First-principles data

Compound; Space group; System; Functional; MBD-corrected HSE06 chain–chain binding energy E_bind [meV/Å]
TeBr; C2/m; scheme: MBD, parts: chains; HSE06+MBD (on r2SCAN+rVV10's structures); 131
As2TeS2; C2/m; scheme: MBD, parts: chains; HSE06+MBD; 239
orthorhombic silicon(IV) selenide; -; scheme: MBD, parts: chains; HSE06+MBD; 85